Simulation summary

Formula & Functional & Remark & Result \\
\hline
I-42m Zr3GeO8(001) on Pca21 ZrO2(100) & r2SCAN+rVV10 & - & work of separation 3.30 J/m²; shortest distance across 2.12 Å; interface dipole -0.21 eV \\
BaHfN$_2$(001) (P4/nmm) covered by LaB$_6$(111) (Pm$\bar{3}$m) & r2SCAN+rVV10 & this method failed a lab check: work of separation & work of separation 0.58 J/m² \\
Cc Cu2SiSe3(010) on P-3m1 SrMg2Sb2(0001) & r2SCAN+rVV10 & - & work of separation 0.75 J/m²; shortest distance across 2.51 Å; interface dipole 1.41 eV \\
Si$_3$N$_4$(10$\bar{1}$0) (P31c) covered by AlAs(110) (F$\bar{4}$3m) & r2SCAN+rVV10 & - & work of separation 1.68 J/m²; shortest distance across 1.91 Å; interface dipole 1.60 eV \\
Re(0001) deposited on KBr(110) (rock salt structure) & r2SCAN+rVV10 & this method failed a lab check: a work of adhesion's change between two substrates & work of separation 0.55 J/m²; work of adhesion (at most twice the metal's surface energy) 0.55 J/m²; contact angle 146 degrees \\
Pm-3m PbTiO3(110) on Pnma LaGaO3(100) & r2SCAN+rVV10 & - & work of separation 2.93 J/m²; shortest distance across 1.91 Å; interface dipole -0.03 eV \\
Mo(110) on In2O3(01−12) (corundum structure) & r2SCAN+rVV10 & the interface didn't stay intact; this method failed a lab check: a work of adhesion's change between two substrates & work of separation 2.92 J/m²; work of adhesion (at most twice the metal's surface energy) 2.92 J/m²; contact angle 98 degrees \\
CoAl(110) deposited on TiAl-ended Ti$_3$AlC(001) (antiperovskite structure) & r2SCAN+rVV10 & this method failed its lab check & work of separation 3.48 J/m²; work of adhesion (at most twice the metal's surface energy) 3.48 J/m²; contact angle 72 degrees \\